Simulation summary

Task: estimate the HSE result for wurtzite AlN with In on 25% of the cation sites (stress-free, one quasi-random Al36In12N48 cell).
Answer: low-frequency dielectric constant for E ⊥ c, clamped cell 8.61 and clamped static relative permittivity along the c axis 10.00

Q: What does r²SCAN give for interstitial O₂ in amorphous Ga-Zn-O (Ga:Zn = 1:1) (at a void-edge site hosting molecular O₂ (S = 1) at q = 0, neither O coordinated to a metal) (remark: a learned potential made the glass; not checked against measurements, and a related check on crystals missed; one site in one model; includes a lasting rearrangement of the glass)?
A: The effective correlation energy U is -0.79 eV.

Task: estimate the optB88-vdW//rev-vdW-DF2 result for C₂H₄ adsorbed on Ir(111) with a precoverage of 7.8 CH nm⁻² (A = 1.03 nm²) (remark: the same calculation in rev-vdW-DF2 missed its lab check on clean surfaces).
Answer: ΔE_ads (negative for stable adsorption) -0.92 eV and adsorption energy relative to that on the clean surface (positive = destabilized) 0.43 eV

Task: estimate the transition-state theory on HSE06-D3(BJ)//r²SCAN+rVV10 result for the reaction OH* + aniline → NHPh* + H2O on hydroxylated m-ZrO₂(1̄11) with 4.5 bridging OH/nm² (cell footprint 1.33 nm², gas pressure set to 10 Pa) (remark: r2SCAN+rVV10 missed its lab check on sticking probabilities; includes a rearrangement of the surface).
Answer: kB T² d ln k/dT for the reaction from the adsorbed state at 250 °C 0.32 eV and log10 of the forward rate constant from the adsorbed state (s⁻¹) at 250 °C 9.4